DFT results

r2SCAN meta-GGA gives orthorhombic FeNi2B in #62 a density of states N(E) averaged over approximately EF ± 0.4 eV of 0.592 states/eV per atom, a spin polarisation near the Fermi level of -43.37 % and a highest spin magnetic moment among all atomic sites of 2.774 Bohr magnetons.
r2SCAN meta-GGA gives tetragonal BaCaSn2O6 in #123 (remark: doubtful) a directional harmonic mean hole mass ⟨1/mh*⟩⁻¹ of 1.715 mₑ.
HSE06 hybrid DFT predicts that trigonal YAuTe2 in #164 (at the lattice parameters of YAgTe2) has a calculated direct gap Eg,dir of 1.075 eV.
MACE-MPA-0 (machine-learned potential) predicts that KU2Te6 in Immm has a cell volume per atom of 34.1 Å^3/atom.
GGA-PBEsol gives tetragonal FeSbO4 in #109 a highest spin magnetic moment among all atomic sites of 3.672 Bohr magnetons.
SCAN+rVV10 predicts that tetragonal Au3AgIn5 in #119 (remark: doubtful: it includes the strain energy of another functional's geometry) has a ΔEf of -0.30 eV/atom.
GGA-PBEsol gives monoclinic Ag2HfSe3 in #12 (external pressure of 1 GPa) a cell volume per atom of 22.1 Å^3/atom.
evGW0@r2SCAN gives orthorhombic K2S3 in #36 (uniaxial strain ∥ [100]: +2.4%) a calculated band gap of 3.43 eV.